Computed values

wurtzite aluminium nitride, scandium-germanium pair (Sc_Al–Ge_Al), charge 0, spin 1/2, about C1 symmetry, nucleus: Sc with 4 N at 2.05 to 2.10 Å, part of the defect, 2.86 Å from the atom with the most spin / HSE06 hybrid DFT (remark: transition-metal guests' couplings missed their lab check; this charge is never the stable one) / principal ⁴⁵Sc hyperfine value (smallest in size): 0.09 MHz / principal ⁴⁵Sc hyperfine value (middle in size): 5.93 MHz / principal ⁴⁵Sc hyperfine value (largest in size): 69.1 MHz / core-polarization part of the isotropic ⁴⁵Sc hyperfine coupling: -23.6 MHz